First-principles data

Calculations on GaInPAs [No. 25] (3:3 superlattice) with DFT (PBEsol) yield a compression modulus of 68 GPa.